Simulation summary

Q: What does HSE06 give for FeIrO4 [P2/c]?
A: The theoretical single-spin-channel band gap is 1.99 eV.

Q: What does r2SCAN give for Sr2MgZn [P4/mmm]?
A: The unscreened Drude ħω_p is 4.35 eV, the smallest principal Drude plasma energy ħω_p is 4.27 eV, the energy of the lowest-lying plasmon is 8.87 eV, the plasmonic FOM (−Re ε/Im ε) at 633 nm is 0.43, the fraction of incident sunlight absorbed by an opaque specimen is 33 % and the fraction of daylight transmitted by a 10-nm-thick film is 38 %.

Q: What does r2SCAN give for MnRhP [P-62m]?
A: The DOS(EF) is 0.27 per eV per atom.

In the lab, HgS (cinnabar, P3121) shows a longitudinal speed of sound of 2.4 km/s and a transverse speed of sound of 1.27 km/s. In the lab, HgS (phase not stated) shows a Debye temperature of 152 K (calorimetric, extrapolated to 0 K).
Q: What does r2SCAN+rVV10 give for HgS [I-43m]?
A: The Pugh's ductility index (B/G) is 6.28, the speed of longitudinal sound waves is 3.09 km/s, the shear-wave speed cs is 1.12 km/s, the average elastic wave velocity vm is 1.27 km/s, the θ_Debye is 119 K and the minimal lattice thermal conductivity (k_min) is 0.29 W/(m·K).

Task: estimate the r2SCAN result for Ta6W [C2/m].
Answer: elastic tensor component C44 72.5 GPa, elastic tensor component C55 73.1 GPa, elastic tensor component C66 75.5 GPa, elastic tensor component C15 9.9 GPa, elastic tensor component C25 -3.6 GPa and elastic tensor component C35 -3.3 GPa

Q: What does r2SCAN give for Zn3Al12Ge [P4/mmm]?
A: The bulk elastic modulus is 87 GPa.

Task: estimate the r2SCAN result for PbEuF7 [P21].
Answer: average Bader volume of Pb 12.9 Å3, average Bader volume of Eu 14.3 Å3 and average Bader volume of F 15.9 Å3

Q: What does r2SCAN give for Sc3Hf2In3 [Immm]?
A: The closest Hf–In contact distance is 3.03 Å and the closest Sc–In contact distance is 3.05 Å.